Simulation summary

- Y$_2$Co$_2$Ga (P4/mbm, no. 127), neutral Ga-site vacancy, supercell of 30 atoms: BEEF-vdW density of electronic states g(E) within roughly 0.4 eV on either side of the Fermi level 1.038 states/eV per atom, spin polarisation in the vicinity of the Fermi level -20.17 %, total spin moment per cell 4.195 μ_B, largest single-site spin moment (m$_{max}$) 0.681 μ_B
- ordered SrAu$_2$Ga$_{0.5}$Al$_{1.5}$ (P$\bar{4}$m2, no. 115), neutral antisite Ga on the Al sublattice (4-fold site), supercell of 30 atoms: r²SCAN density of electronic states g(E) within roughly 0.4 eV on either side of the Fermi level 0.423 states/eV per atom
- Ca$_3$In$_4$Ge$_2$ (P31m, no. 157), Al incorporated on the In sublattice (12-fold site), substitution level 1/12: rev-vdW-DF2 density of electronic states g(E) within roughly 0.4 eV on either side of the Fermi level 0.370 states/eV per atom
- La$_2$InSi$_2$ (P4/mbm, no. 127), neutral Si-site vacancy, supercell of 30 atoms: rMS-RPBEl density of electronic states g(E) within roughly 0.4 eV on either side of the Fermi level 0.469 states/eV per atom
- Ag$_5$ZnIn (P4/mmm, no. 123), neutral Ag-site vacancy (11-fold site), supercell of 28 atoms: r2SCAN+SOC density of electronic states g(E) within roughly 0.4 eV on either side of the Fermi level 0.330 states/eV per atom
- TiCo$_2$NiSi$_5$ (P3m1, no. 156), neutral Si-site vacancy (site 5 of 5), supercell of 36 atoms: HSE12s density of electronic states g(E) within roughly 0.4 eV on either side of the Fermi level 0.258 states/eV per atom
- Mo5Si3 (C2/c): HISS density of electronic states g(E) within roughly 0.4 eV on either side of the Fermi level 0.435 states/eV per atom
- CaCu3S3 (R-3): PBEsol density of electronic states g(E) within roughly 0.4 eV on either side of the Fermi level 0.628 states/eV per atom
- ordered Pt$_2$Ge$_{0.5}$Si$_{0.5}$ (P4/mmm, no. 123), Sn incorporated on the Ge sublattice, substitution level 1/4: LDA density of electronic states g(E) within roughly 0.4 eV on either side of the Fermi level 0.280 states/eV per atom
- Ta2BSe2, Te substituting for Se in a sheet, 1 in 14: TASK density of electronic states g(E) within roughly 0.4 eV on either side of the Fermi level 0.284 states/eV per atom
- Sr8Sb5Te (I-4), Ba substituting for Sr (site 1 of 2), 1 in 16: LDA density of electronic states g(E) within roughly 0.4 eV on either side of the Fermi level 0.583 states/eV per atom
- Pd$_3$In (Pm$\bar{3}$m, no. 221), Cu incorporated on the In sublattice, 12.5% Cu substitution: HSE06 density of electronic states g(E) within roughly 0.4 eV on either side of the Fermi level 0.576 states/eV per atom
- Zr6AgZn (Pm-3): r²SCAN density of electronic states g(E) within roughly 0.4 eV on either side of the Fermi level 0.993 states/eV per atom
- MgAu$_6$In (P$\bar{6}$m2, no. 187), neutral interstitial N, supercell of 24 atoms: MS0 density of electronic states g(E) within roughly 0.4 eV on either side of the Fermi level 0.279 states/eV per atom
- MoTaS$_4$ (P$\bar{6}$m2, no. 187): r2SCAN+rVV10 density of electronic states g(E) within roughly 0.4 eV on either side of the Fermi level 0.335 states/eV per atom
- Y$_3$Pd$_{12}$In (P4/mmm, no. 123), neutral Y-site vacancy (site 1 of 2), supercell of 32 atoms: PBEsol density of electronic states g(E) within roughly 0.4 eV on either side of the Fermi level 0.763 states/eV per atom